Crystal	Symmetry	System	Functional	Formation energy [eV]
InGaPSb	Pmm2	neutral Ga vacancy, 32-atom cell, from the pure elements	MACE-MPA-0+D3(BJ) (machine-learned potential)	1.50
BiGeSbTe₄	R3m	neutral vacant antimony site, 28-atom simulation cell, with respect to the elemental phases	rev-vdW-DF2	1.28